vacancy-ordered double perovskite Cs2TeCl6, (111) face, 18.1 Å slab / HSE06@PBE / valence band maximum below the vacuum level: 6.55 eV